DFT results

wet-etch cleavage of the Hf–O bond of Hf(OH)3–OTi(OH)3 (doped/mixed HfO2 cluster model) by H2O2(aq), O–O preserved, 3 additional explicit water molecules, 1 M etchant, pathway in which the metal first binds the incoming group; ωB97M-V/C-PCM//B3LYP-D4 (remark: this method missed its lab check; includes the metal's uptake of water; the metal may hold too few waters; forms with a further bridge, which can be much lower, were left out); Gibbs energy of activation Δ‡G for TS1 measured from the isolated reactants (formation of the Hf-O bond, 25 °C) -45.1 kJ/mol; ΔG of TS2 vs. separated reactants (H transfer, 25 °C) -72.1 kJ/mol; Gibbs free energy change at 25 °C from the separated reactants to the second intermediate, with the bond intact and a new non-water ligand on the metal center -91.5 kJ/mol; free energy of the third transition state (2 hydrogen transfers) relative to the isolated reactants at 25 °C -41.1 kJ/mol
otherwise H-covered Ge(001)-2×1, reaction Ge2H6(g) → GeH3* + GeH3* (dissociative adsorption; GeH3 goes to the Ge atom and GeH3 to the Sn atom) at neighbouring atoms of two dimers in one row (bare Ge and bare Sn), 2.56 nm² cell; r2SCAN+rVV10; R(Ge-Ge) in the transition-state geometry, new bond 2.76 Å; transition-state interatomic distance of the Ge–Sn bond made in the reaction 3.09 Å; d(Ge–Ge) at the TS (bond cleaved) 2.62 Å; lower bound on the imaginary mode frequency at the first-order saddle point 127 cm⁻¹
near-interface V_C for SiO2 on polar-face 4H-SiC (model 3), z = 3.2 Å on the 4H-SiC side of interface 2 (C-face (000-1) 4H-SiC against SiO2), bonded to 4 Si atoms; HSE06 hybrid DFT (remark: one site in one model; a nearby site is lower; a lower state of another sort isn't counted; includes a wider rearrangement of the stack; the carrier is trapped on other atoms nearby; involves a charge that breaks a bond of the interface's own; this method missed its lab check); effective correlation energy U (negative for negative-U behavior), charge state 0 1.89 eV
originally bare NbN(100) in which 2.6 N per nm² were replaced by 3 Cl apiece, removal of one surface atom as NbCl5(g), cell area 0.78 nm²; rev-vdW-DF2//r2SCAN+rVV10 (remark: not checked against measurements; an upper bound); removal energy at the easiest site found, with any ligands taken from the surface 5.62 eV
amorphous Ga-Zn-O with Ga:Zn = 1:1, O atom (neighbours Ga at 1.84 Å (which has 4 O), Zn at 1.98 Å (4 O), Zn at 2.01 Å (3 O); 2.67 Å from the defect) at an O vacancy holding two H (charge 0; as two H on metals; the missing O was bonded to 1 Ga and 2 Zn; nearest metals Ga at 1.8 Å, Zn at 2.0 Å, Zn at 2.1 Å, Zn at 2.8 Å and Zn at 3.7 Å); r2SCAN ΔSCF (remark: not checked against measurements; a learned potential made the glass); XPS chemical shift ΔEb of the O 1s level relative to its mean in the defect-free film -0.19 eV
alpha-aluminum(III) oxide [R-3c, rhombohedral], platinum interstitial defect, charge +4, atom: O with 4 Al at 1.92 to 2.15 Å and 1 Pt at 1.98 Å, 2.0 Å from the defect; r2SCAN ΔSCF (remark: such values missed their lab check; metastable, as the same atoms form a lower defect); ΔBE(O 1s) vs. defect-free bulk 2.76 eV; initial-state O 1s binding-energy shift with respect to the pristine crystal 3.58 eV; screening contribution to the O 1s binding-energy shift with respect to the pristine crystal -0.82 eV
Si–O bond cleavage in Si(OH)F2-OSiH3 (a cluster model of SiO2) by HF in aqueous solution, no further explicit solvent waters, etchant at 1 M, associative pathway; LC-ωPBE-D3(BJ)/SMD//B3LYP-D4 (remark: this method missed its lab check); G(reactant complex) − G(separated reactants) at 25 °C 9.8 kJ/mol; Gibbs free energy of the first transition state (Si-F bond formation and H transfer) relative to the separated reactants at 25 °C 96.1 kJ/mol; Gibbs energy change from the separated reactants to the first intermediate (adduct) at 25 °C 6.2 kJ/mol; ΔG of TS2 vs. separated reactants (H transfer, 25 °C) 91.7 kJ/mol; relative free energy at 25 °C of the adduct formed as the second intermediate, with the sum of the isolated reactants set to zero 21.3 kJ/mol; product-complex free energy at 25 °C, referenced to the free reactants 4.6 kJ/mol
Os2Al3 [I4/mmm, tetragonal], isolated 1.76 nm thick (110) slab, 8-layer slab at 300 K, current in the [1-1-1] direction; r2SCAN meta-GGA (remark: not checked against measurements); conductance per unit width in the ballistic limit 7.88 G₀/nm; G_ballistic/A 0.347 ×10¹⁵ S/m²; per-area ballistic conductance ratio (G/A)/(G/A)_bulk 1.16; CRTA conductivity divided by the bulk value at identical τ 0.784
alpha-quartz silicon(IV) oxide [P3221, trigonal], vacancy–zirconium complex (V_O–Zr_Si), spin-polarized, total moment 0 μB at charge state 0 and 1 μB at charge state -1; HSE06 hybrid DFT (remark: such energies were too low in their lab check); vertical optical transition energy for electron ionization at q = -1 2.13 eV; vertical emission energy for radiative capture of a hole by the defect in charge state -1 5.69 eV; vertical photoionization energy for hole emission from charge state 0 7.81 eV
single Sb adatom on bare CoSi2(111), ending in a Si-Co-Si trilayer, no chemical reaction with the support; RPBE (remark: the same calculation in r2SCAN+rVV10 missed its lab check); Eb = E_slab + E_atom − E_slab+atom 3.28 eV
hydrolytic cleavage of the germanium–silicon bond of the SiGe model compound Ge(SiH3)3-SiH3 by H3O⁺ in aqueous acid, dissociative mechanism, 3 additional explicit waters, etchant concentration 1 mol/L; LC-ωPBE-D3(BJ)/SMD//B3LYP-D4 (remark: this method missed its lab check; the change with temperature is unreliable; ωB97M-V's barriers for Ge and SiGe are far above those from measured etch rates); log10 of the Eyring rate constant per bond (s⁻¹) at 80 °C and 1 M etchant -20.6; log10 of the Eyring rate constant per bond (s⁻¹) at 160 °C and 1 M etchant -15.9
ZnO (space group P63mc) with 1.39% Bi occupancy of the Zn sites (5.9×10²⁰ Bi atoms per cm³), neutral dopants arranged periodically, fixed undoped r2SCAN cell, without spin-orbit interaction; TASK on r2SCAN geometries (remark: not checked against measurements); zone-folding-corrected Fermi velocity ratio vF(doped)/vF(undoped band) 0.94; fraction of spectral weight remaining in the unfolded band at the Fermi surface (FS) 91 %; projection of the band onto Bi atoms at the Fermi surface 1.9 %; band weight on replaced host atom (undoped, at FS) 0.7 %
the reaction Ru(chd)(CO)* → Ru(chd)* + CO* on Ru/Si-terminated CsCl-type RuSi(110) precovered with 14.4 Si per nm², 0.97 nm² cell, chd: 1,3-cyclohexadiene; rev-vdW-DF2 (remark: this method missed its lab check on clean surfaces' barriers; the surface itself rearranges; an adsorbed state may be short-lived; the saddle has no imaginary mode on a rigid slab); reverse reaction barrier with respect to separately adsorbed products 0.85 eV
one Si solute atom at a substitutional site 1.7 Å under the FM Ni(100) surface; r2SCAN+rVV10 on rescaled rev-vdW-DF2 geometries (remark: the same calculation in rev-vdW-DF2 missed its lab check on pure metals); formation energy of substitutional Si on the Ni site, referenced to solid Si and ferromagnetic solid Ni -1.49 eV; energy of segregation from the corresponding site 5.2 Å deep to this site (negative if favorable) 0.07 eV
isolated In adatom on fully H-terminated diamond(111), one H per top C atom; HSE06+D3(BJ)//r2SCAN+rVV10 (remark: the same calculation in r2SCAN+rVV10 missed its lab check on metal adatoms); ΔE_ads from the free atom (negative = exothermic) -0.444 eV
complex of one oxygen vacancy and 2 hydrogen atoms near the interface of SiO2 on the polar surfaces of Al0.25Ga0.75N, 1.0 Å into amorphous SiO2 from interface 1 (metal-polar Al0.25Ga0.75N(0001)/SiO2); HSE06 hybrid DFT (remark: one site in one model; this method missed its lab check); (+2/0) charge transition level above the VBM of Al0.25Ga0.75N 2.11 eV